LiCdZn in P3m1; r2SCAN, for the best-conducting or the mean polarisation; lowest plasmon energy for the electric field along the most conductive direction or averaged over directions 9.34 eV
In₂Pd₂Mg in P3̄m1; r2SCAN+rVV10; volume 19.1 Å^3/atom
CdPb₂O₂Cl₂ in C2/m; r2SCAN, of the electrons alone, at long wavelengths; refractive index 2.124; double refraction 0.101
Tl₅Ca₂Sb in P4/mmm; r²SCAN; volume 28.4 Å^3/atom
TaCd₂Na₃O₆ in C2/m; HSE; theoretical Eg^dir 3.99 eV; bandgap calculated with spin–orbit coupling (SOC) 3.77 eV
CrTlF₄ in P4/mmm; HSE; theoretical Eg^dir 4.91 eV
WY₂O₆ in P2₁2₁2₁; the Bethe-Salpeter equation (on r2SCAN's bands, from G0W0's gap); theoretical E_opt (lowest bright exciton, QP gap from G0W0) 4.47 eV
ZnK₂Cs₂P₂ in R3̄m; r2SCAN+rVV10; net magnetization 0.00 Bohr magnetons per atom
AuCN in P6mm; r2SCAN+D4; net magnetization 0.00 Bohr magnetons per atom
NaBaSb in P-62m; r2SCAN+rVV10; volume 34.9 Å^3/atom
La2(CN2)NCl in Cmmm; HSE; theoretical Eg^dir 3.42 eV
Nb₂K₃Cl₁₅ in C2; r2SCAN+rVV10; net magnetization 0.00 Bohr magnetons per atom
Ga₂LiNaS₄ in I4̄; r²SCAN; net magnetization 0.00 Bohr magnetons per atom
PdK₂H₂ in Fdd2; r2SCAN with spin-orbit coupling; VBM spin splitting (r2SCAN) 0.000 meV; r2SCAN spin splitting at the conduction band minimum 0.000 meV; valley splitting energy at the top of the valence band with the r2SCAN meta-GGA 0.000 meV
TlRe3Se4Cl2 in P-1; r2SCAN+rVV10; net magnetization 0.00 Bohr magnetons per atom
In₂CuP₅ in I4̄; HSE; theoretical band gap 1.14 eV
ordered Sr₀.₅Ca₀.₅Ga₃ in I4̄m2; r2SCAN+rVV10; formation enthalpy -0.51 eV atom⁻¹
NeRh4P12 in Im-3; r²SCAN; volume 15.3 Å^3/atom
RhSeCl in P6₃mc; HSE; theoretical Eg^dir 2.54 eV
GaSrGeH in P3m1; r2SCAN+rVV10; volume 18.9 Å^3/atom
ZnHf₃C₂ in P3̄m1; GGA-PBEsol; intrinsic (phonon-limited) resistivity along the easy transport direction at 300 K 18.73 μΩ·cm; maximum-to-minimum directional resistivity ratio 1.78; phonon contribution to the electrical resistivity at 77 K (Ziman formula) 3.50 μΩ·cm; temperature coefficient of the phonon-limited resistivity at 300 K 0.39 % per K; Drude transport lifetime τtr at T = 300 K 16.8 fs; plasma frequency (PBEsol) 3.65 eV
Li3ScF6 in P321; r²SCAN; bulk modulus K 58 GPa
Lu₃As₂Te in P6₃/mmc; r2SCAN+rVV10; volume 24.0 Å^3/atom
RuP₃ in Im3̄; r²SCAN; mass density 4.97 g/cm3; energy relative to competing phases 172 meV atom⁻¹; energy of cohesion 4.55 eV atom⁻¹; N(EF) 0.69 per eV per atom
SnBaS₂ in P2₁/c; r²SCAN; electronic contribution to the dielectric constant from r2SCAN 6.48
BeBr₂ in Ibam; r2SCAN+rVV10; average effective mass of the heavier carrier 3.16 m0; heavier-to-lighter carrier mean effective mass ratio 5.75
Ga₆NiU₂ in Fm3̄m; PBEsol, Reuss's bound at 300 K; PBEsol Reuss bulk modulus KR at 300 K 106.5 GPa
CdYRbSe₃ in Cmcm; r2SCAN with independent particles and HSE06's gap, at 589 nm; optical birefringence at λ = 589 nm (provided ħω is below the direct bandgap) 0.164; refractive index at 589 nm (for photon energies below the direct gap) 2.44
TlHg₂AuRa₄ in R3̄m; r²SCAN; formation enthalpy -0.52 eV atom⁻¹
CsAuF4 in I-4m2; r²SCAN; net magnetization 0.00 Bohr magnetons per atom
Pb2HgBr6 in P-1; r²SCAN; m*e along the lightest axis 0.70 m0; electron effective mass in the heaviest direction 2.29 m0; DOS effective mass of electrons mde 0.98 m0; energy separation to the next conduction band at the CBM 1.11 eV; smallest vertical gap to the next band up among states near the conduction band edge 0.72 eV; hole effective mass in the lightest direction 0.90 m0
CsGeICl2 in Cm; r2SCAN+rVV10; mass density 3.78 g/cm3; energy relative to competing phases 20 meV atom⁻¹; energy of cohesion 3.14 eV atom⁻¹